With r²SCAN+rVV10, we obtain for Ca2CoNiN2 [Pmmm] a mean density of states in a window of roughly ±0.4 eV centred on E_F of 0.554 states/eV per atom.